Simulation summary

the gas-phase dissociative electron attachment e⁻ + RhOCl → RhO⁻ + Cl was studied in r2SCAN-D4//ωB97X-D3(BJ) (remark: not checked against measurements), where its 0 K thermochemical threshold energy equals 1.95 eV.

the gas-phase dissociative electron attachment e⁻ + WO(OMe) → WO + OCH3⁻ was studied in r2SCAN-D4//ωB97X-D3(BJ) (remark: not checked against measurements; a ground state's spin is unsure), where its 0 K thermochemical threshold energy equals 3.33 eV.